| Crystal | Space group | Case | Functional | Remark | ⁶⁹Ga isotropic hyperfine coupling [MHz] | ⁶⁹Ga anisotropic hyperfine parameter b (A∥ = a + 2b) [MHz] |
|---|---|---|---|---|---|---|
| gallium nitride GaN | - | rhodium interstitial, charge +1, spin 1, about C3v symmetry, nucleus: Ga with 4 N at 1.92 to 2.02 Å and 1 Rh at 2.60 Å, 2.6 Å from the atom with the most spin, mean of 3 alike | PBEsol on HSE06 geometries | the isotropic part lacks core polarization | -6.33 | -0.59 |
| zinc-blende GaAs | F-43m | Sn on Ga's site next to a vacancy of Ga, charge -1, spin 1/2, about C1 symmetry, nucleus: Ga with 4 As at 2.45 to 2.48 Å, 2.45 Å from the atom with the most spin | DD-PBE0 on HSE06 geometries | probably depends on the cell's size; sensitive to the k-mesh; the isotropic part lacks core polarization | -28.8 | 2.63 |
| beta-Ga$_{2}$O$_{3}$ | C2/m, #12 | lead on the gallium site, charge 0, spin 1/2, on the Ga site with 6 O at a mean 2.00 Å, about Cs symmetry, nucleus: Ga with 4 O at 1.81 to 1.85 Å, 3.44 Å from the atom with the most spin, mean of 2 alike | PBEsol on HSE06 geometries | this charge is never the stable one; the isotropic part lacks core polarization | 47.2 | 1.86 |
| zinc-blende GaP | F-43m | Si on Ga's site next to a vacancy of Ga, charge 0, spin 1, about Cs symmetry, nucleus: Ga with 4 P at 2.35 to 2.38 Å, 2.35 Å from the atom with the most spin, mean of 2 alike | r²SCAN on HSE06 geometries | the isotropic part lacks core polarization; in a test radical the isotropic part was over 25% off the all-electron value | -21.0 | 1.54 |